Formula, Space group, Method, ΔHf [eV atom⁻¹]
Sc5Zn3, P4/mmm, r2SCAN, -0.29